CsK₂B₄PO₁₀ (P1̄, no. 2) by r²SCAN → formation energy -2.6 eV/atom